Calculated properties

[LAK on r²SCAN geometries] amorphous InGaZnO4 of low density (5.53 g/cm³), O atom (bonded to 2 In, 1 Ga and 1 Zn; to 1 In, 1 Ga and 1 Zn without the defect; 2.35 Å from the defect) at interstitial H (charge -1; as H on metal; nearest metals Zn at 1.7 Å, Ga at 1.8 Å, Zn at 2.2 Å, Ga at 2.9 Å and Ga at 3.1 Å) (remark: such values missed their lab check; a learned potential made the glass; usually not the lowest form at this charge): ¹⁷O quadrupole coupling constant (C_Q) = 4.88 MHz